Calculated properties

When a (010)-oriented NiGe surface (Pmmn) (10.1 Å thick film) is calculated with DFT-PBEsol (remark: doubtful: it includes the strain energy of another functional's geometry), the surface energy per unit area is 1.3 J/m^2.
We ran EAM (force field) on a (100)-oriented TiMo₅ surface (P2/m) (8.2 Å thick film) and found that its surface energy per unit area is 2.6 J/m^2.
We ran PET-OMAD-S (machine-learned potential) on the (11-20) surface of B2AsSb (R3m) (3.5 Å film) and found that its surface energy per unit area is 1.0 J/m^2.
When a (100)-oriented B19 MoPt surface (6.7 Å thick film) is calculated with MEAM (force field), the surface energy per unit area is 2.3 J/m^2.
When a (10-10)-oriented Rb₂SnF₆ surface (P-3m1) (10.7 Å thick film) is calculated with PET-MAD-S 1.6 (machine-learned potential), the surface energy per unit area is 0.2 J/m^2.
When the (11-20) surface of TaSiC2 (R3m) (4.8 Å film) is calculated with DFT-PBE (remark: doubtful: it includes the strain energy of another functional's geometry), the surface energy per unit area is 1.9 J/m^2.
When the (010) surface of SnSiO4 (Cmmm) (15.9 Å film) is calculated with DFT-r2SCAN, the surface energy per unit area is 1.5 J/m^2.
When a (111)-oriented δ-TiH₂ surface (Fm-3m) (10.2 Å thick film) is calculated with DFT-r2SCAN (remark: doubtful: it includes the strain energy of another functional's geometry), the surface energy per unit area is 1.4 J/m^2.